Simulation summary

Compound  Case  Functional  Remark  ΔE_pot at 1.2 fs [eV]  ΔE_pot at 7.1 fs [eV]  ΔE_pot at 13 fs [eV]  ΔE_pot at 19 fs [eV]  ΔE_pot at 25.1 fs [eV]  ΔE_pot at 31.3 fs [eV]
F/Si(100)-(2×1) (two F per dimer, one on each atom)  one impact of a neutral 25 eV Ar atom, incident along the normal, on a line that passes 1.31 Å from Si 2.5 Å below the top and 0.63 Å from Si 3.9 Å below the top, slab at 0 K, depths below the host's highest atom, negative above it  r²SCAN molecular dynamics  one trajectory, not a mean  -0.01  0.07  0.48  1.23  1.31  1.06